Computed values

MACE-MPA-0 (machine-learned potential) gives NbMoN2 [P-3m1] (+3% uniaxial strain along [0001]) an elastic strain energy of 21.86 meV/atom and a uniaxial tensile stress (negative in compression) of 22.27 GPa.
MACE-MPA-0 (machine-learned potential) predicts that CuPt-ordered GaAlAs2 [R3m] has a volume per atom of 23.5 Å3/atom.